Simulation summary

polar orthorhombic (Pca21) ZrO2 with Lu on 12.5% of the cation sites and Nb on 12.5% of the cation sites, stress-free, one quasi-random Zr24Lu4Nb4O64 cell, uniform polarization reversal with oxygen crossing the cation planes, through Pbcm by DFT-LDA (remark: the same calculation in r2SCAN+rVV10 missed its lab check; real films switch at far lower fields) → intrinsic coercive field from the path's steepest slope (forward) 14.9 MV/cm, intrinsic coercive field from the path's steepest slope (backward) 15.6 MV/cm
gas-phase reaction SiHMe(OEt)2 + HF → SiHMeF(OEt) + EtOH by PBE0-D3(BJ) (remark: not checked against measurements) → reaction enthalpy at 298 K -39.7 kJ/mol, reaction entropy at 298 K and 1 bar 32 J/(mol K)
rock salt AlN with Ca on 4.17% of the cation sites and Ta on 2.08% of the cation sites, stress-free, one quasi-random Al45Ca2TaN48 cell by HSE06 on r2SCAN+rVV10 geometries (remark: not checked against measurements) → highest filled level relative to the wurtzite phase's (aligned at the anions) 0.46 eV, lowest empty level relative to the wurtzite phase's (aligned at the anions) -0.23 eV
model SiOCH: methylated a-SiO2, 2.8 Si-CH3 nm⁻², 1.4 OH nm⁻², reaction Ru(dmbd)(CO)3 → Ru(dmbd)(CO)2* + CO (Ru(dmbd)(CO)3 = tricarbonyl(2,3-dimethylbutadiene)ruthenium) at a full inhibitor layer of acetic acid (bound by AcOH + OH* → C2H3O2* + H2O; 0.7 per nm²), A = 1.45 nm², P = 10 Pa by transition-state theory on r2SCAN+rVV10 (remark: not checked against measurements; an unconfirmed saddle; one patch of a glass that a learned potential made; the slab may have a lower form; with estimated vibrations) → log10 of the net rate per site in s⁻¹, ignoring competing reactions (150 °C) -14.8, log10 of the net rate per site in s⁻¹, ignoring competing reactions (250 °C) -12.3, log10 of the net rate per site in s⁻¹, ignoring competing reactions (350 °C) -10.6
oxygen vacancy in amorphous mixed Ga–Zn oxide, metal ratio Ga:Zn = 1:5, sample #1, 150 atoms by r2SCAN + transition-state theory (remark: a learned potential made the glass; not checked against measurements) → log10 of the defect's diffusivity in cm²/s (charge +2, at 100 °C) -21.1, log10 of the defect's diffusivity in cm²/s (charge +2, at 200 °C) -17.0, log10 of the defect's diffusivity in cm²/s (charge +2, at 300 °C) -14.3, log10 of the defect's diffusivity in cm²/s (charge +2, at 400 °C) -12.4
O vacancy near the interface between monoclinic HfO2(001) and amorphous SiO2, HfO2 on top, 0.7 Å from interface 1 in m-HfO2 by HISS (remark: one site in one model; shallow levels aren't counted) → stable charge with the Fermi level at the VBM of monoclinic HfO2 2 e, stable charge with the Fermi level at the CBM of monoclinic HfO2 0.00 e
tetragonal (P4mm) PbTiO3(001) sandwiched between RuO2-terminated SrRuO3(001) electrodes under short-circuit conditions, abrupt interfaces, cubic-phase perovskite SrRuO3 strained to match a single-domain, PbO-terminated film of 25 cation planes by LDA on r2SCAN+rVV10 geometries (remark: not checked against measurements; carriers spilled into the film in r2SCAN+rVV10, so barriers and fields reflect a pinned band edge, not the interface) → out-of-plane electric field in the film (negative if it opposes the polarization) -2.4 MV/cm
amorphous In2O3, O atom (bonded to 4 In at 2.12 to 2.26 Å), defect-free, quenched sample 4 by r2SCAN meta-GGA (remark: such values missed their lab check; a learned potential made the glass) → quadrupole coupling C_Q of ¹⁷O 1.52 MHz, field-gradient asymmetry η 0.75